First-principles data

r2SCAN gives a neutral N-site vacancy (next to 1 In and 5 Sc) in YSc3In2N6 (yttrium scandium indium nitride) (Amm2) (24-atom cell, from the pure elements) a formation energy of 3.76 eV.
PBEsol gives a neutral Sb-on-Zn antisite in Cs2K2ZnSb2 (R-3m) (28-atom cell, from the pure elements) a formation energy of 0.50 eV.
HSE06+D3(BJ) gives a neutral Nb self-interstitial in Nb2MoSe6 (niobium molybdenum selenide) (P-1) (36-atom cell, from the pure elements) (remark: doubtful: it includes the strain energy of another functional's geometry) a formation energy of -0.48 eV.
r2SCAN+D3(BJ) predicts that a neutral Ca antisite on the Zr site in CaZrF6 (calcium zirconium fluoride) (Cmme) (32-atom cell, from the pure elements) (remark: doubtful: the cell's symmetry or starting geometry may have kept it from a lower structure) has a formation energy of 9.64 eV.
PBEsol gives a neutral S-site vacancy (next to 3 Cd and 1 Zn) in Cd3ZnS3Se (Amm2) (32-atom cell, from the pure elements) a formation energy of 2.17 eV.
BEEF-vdW gives a neutral Se antisite on the C site in a sheet of Ta3CSe3 (28-atom cell, from the pure elements) (remark: doubtful: it includes the strain energy of another functional's geometry) a formation energy of 2.96 eV.
r2SCAN predicts that a neutral Ge self-interstitial in SrRu2GeP (I4mm) (25-atom cell, from the pure elements) has a formation energy of 3.40 eV.
r2SCAN gives a neutral La-site vacancy (next to 4 Bi and 8 La) in La6SnBi intermetallic (P4/mmm) (32-atom cell, from the pure elements) a formation energy of 0.82 eV.
r2SCAN+rVV10 gives a neutral Se-site vacancy (next to 2 Co and 2 Ti) in TiCo2Se3 (titanium cobalt selenide) (P21/m) (24-atom cell, from the pure elements) a formation energy of 3.84 eV.
PBEsol gives a neutral Ca antisite on the Y site in SrCa2YSe4 (strontium calcium yttrium selenide) (P2/m) (32-atom cell, from the pure elements) a formation energy of -0.49 eV.
r2SCAN gives a neutral Mo-site vacancy in VRuMo2O10 (vanadium ruthenium molybdenum oxide) (P4) (28-atom cell, from the pure elements) a formation energy of 8.63 eV.
r2SCAN gives a neutral Ag interstitial in Au3Ag2 (P4/m) (30-atom cell, Au-rich) a formation energy of 3.59 eV.
PBEsol predicts that a neutral Al-site vacancy (site 2 of 2) in Zn3Al2Sn3N8 (zinc aluminum tin nitride) (P-4) (32-atom cell, from the pure elements) (remark: doubtful: the cell, or its vacuum, may be too small for this result) has a formation energy of 7.89 eV.
r2SCAN gives a neutral vanadium-site vacancy (next to 2 Pd and 12 V) in V7Pd intermetallic (I4/mmm) (32-atom cell, V-rich) a formation energy of 2.92 eV.
LDA gives a neutral Ag antisite on the Cu site in AgCu2 intermetallic (I4/mmm) (27-atom cell, Cu-rich) (remark: doubtful: it includes the strain energy of another functional's geometry) a formation energy of -0.55 eV.
r2SCAN gives a neutral Pt-on-Ti antisite (site 2 of 2) in Ti2Pt2Se7Te (Pm) (24-atom cell, from the pure elements) (remark: doubtful: it includes the strain energy of another functional's geometry) a formation energy of 3.03 eV.
MACE-MPA-0 (machine-learned potential) predicts that a neutral Pt vacancy in PtNi3GeSi3 (R3) (32-atom cell, from the pure elements) has a formation energy of 1.30 eV.
r2SCAN+rVV10 gives a neutral Pd antisite on the Fe site in Fe2RhPd intermetallic (P4/mmm) (32-atom cell, from the pure elements) (remark: doubtful: it includes the strain energy of another functional's geometry) a formation energy of 0.10 eV.
SevenNet-0 (machine-learned potential) gives a neutral I antisite on the Cl site (site 2 of 3) in VCl2I (Amm2) (32-atom cell, from the pure elements) (remark: doubtful: it includes the strain energy of another functional's geometry) a formation energy of 1.16 eV.
PET-OMAD-S (machine-learned potential) predicts that a neutral Ge antisite on the N site in Ta3GeN (Cmcm) (30-atom cell, from the pure elements) has a formation energy of 5.67 eV.
r2SCAN predicts that a neutral Si-on-Pd antisite in ZrPdSi (Pnma) (24-atom cell, from the pure elements) has a formation energy of 1.73 eV.
PBEsol predicts that a neutral Ag-site vacancy (next to 2 Ag and 10 Au) in Au13Ag3 intermetallic (Amm2) (32-atom cell, Au-rich) has a formation energy of 0.63 eV.
HSE06 gives a neutral F interstitial in Cs2MnSe2 (Ibam) (30-atom cell, from the pure elements) (remark: not the ground state; doubtful: it includes the strain energy of another functional's geometry) a formation energy of -2.27 eV.
r2SCAN gives a neutral In vacancy in Sc2InN3 (Pmmm) (24-atom cell, from the pure elements) a formation energy of 5.13 eV.
r2SCAN predicts that a neutral P-site vacancy (site 5 of 5) in Ga8P5As3 (R3m) (48-atom cell, from the pure elements) has a formation energy of 3.85 eV.
r2SCAN predicts that a neutral In vacancy (site 3 of 5) in In5PAsSb3 (Imm2) (30-atom cell, from the pure elements) has a formation energy of 2.75 eV.
PBEsol gives a neutral Pd-site vacancy (next to 8 Pd and 4 Ti) in TiMnPd6 intermetallic (P4/mmm) (32-atom cell, from the pure elements) a formation energy of 1.97 eV.
mBEEF gives a neutral Ni-site vacancy in V2Ir9Ni intermetallic (P4/mmm) (48-atom cell, from the pure elements) (remark: doubtful: it includes the strain energy of another functional's geometry) a formation energy of 2.00 eV.
r2SCAN gives a neutral Nb-site vacancy (3-fold site) in NbN (niobium nitride) (P-62m) (36-atom cell, N-rich) a formation energy of 2.23 eV.
r2SCAN predicts that a neutral Zn self-interstitial in Y6ZnSe5 (yttrium zinc selenide) (C2/m) (36-atom cell, from the pure elements) has a formation energy of 3.00 eV.
TM predicts that a neutral Si vacancy (next to 8 Mo, 1 Nb and 1 V) in NbVMo8Si6 (C2) (32-atom cell, from the pure elements) (remark: doubtful: it includes the strain energy of another functional's geometry) has a formation energy of 3.88 eV.
HSE06 predicts that a neutral vanadium-site vacancy in Ba2VN3 (barium vanadium nitride) (Cmcm) (36-atom cell, from the pure elements) (remark: doubtful: it includes the strain energy of another functional's geometry) has a formation energy of 12.14 eV.